DFT results

BiSc3Se2Te4, nanosheet by DFT (PBEsol) (remark: doubtful) => electron affinity χ 5.11 eV
Sb2S3 (C2/m) by HSE06@PBE => calculated band gap 1.72 eV [experimental value: Sb2S3 (orthorhombic): band gap = 1.7 eV (0 K, approximate)]
orthorhombic palladium monosilicide (100) surface, 5.5 Å thick by rev-vdW-DF2 => work function Φ 5.13 eV
TiWN (No. 156), tantalum substituting for tungsten (Ta_W), 1-in-9 replacement by vdW-DF-cx => electronic DOS in a window of about ±0.4 eV centered on the Fermi energy 0.425 states/eV per atom
D022 zirconium trialuminide (No. 139), neutral zirconium vacancy (V_Zr), 36-atom simulation cell, Al-rich chemical potentials by r²SCAN+rVV10 (remark: doubtful: it includes the strain energy of another functional's geometry) => ΔEf 1.37 eV
PtNiTe2 (No. 164), neutral tellurium on the platinum site (Te_Pt), 36-atom cell, μi = μi(pure element) by DFT (PBE) (remark: doubtful) => ΔEf 2.20 eV
ordered Si0.5Ge1.5N2O (No. 1) by DFT-LDA => heat of formation -1.17 eV/atom
LaAsTe (010) surface (No. 62), 4.1 Å thick by PBEsol+D3 => electron affinity χ 4.54 eV
TlGaAlP3 (010) surface (No. 44), 8.0 Å thick by HSE06@PBE => calculated minimum direct band gap 1.796 eV
Li2Ga (No. 63), neutral gallium on the lithium site (Ga_Li) (8-fold site), 36 atoms/cell by DFT (PBEsol) => electronic DOS in a window of about ±0.4 eV centered on the Fermi energy 0.227 states/eV per atom
SnO2 (P-3m1), sheet, 3 layers by PBE+D3(BJ) => cleaving energy 0.35 J m⁻²
ordered Ge0.3Si0.7 (No. 8), neutral silicon vacancy (V_Si) (site 2 of 7), 30 atoms/cell by DFT (PBEsol) => calculated E_gap (HOMO-LUMO) 0.000 eV
copper dialuminide (No. 65), neutral aluminum on the copper site (Al_Cu), 36 atoms/cell by DFT (PBEsol) => electronic DOS in a window of about ±0.4 eV centered on the Fermi energy 0.346 states/eV per atom
ordered Mg0.4Cd0.6O (No. 12), neutral oxygen vacancy (V_O) (next to 2 Cd and 4 Mg), 30-atom cell, μi = μi(pure element) by DFT (PBE) => ΔEf 3.93 eV
PbSiGe2 (R3m) by DFT (PBEsol) => V/N 26.0 Å³ per atom
zinc-blende CdS (F-43m) by HSE06@PBE => calculated band gap 2.05 eV [experimental value: band gap = 2.4 eV (zincblende, 300 K, direct)]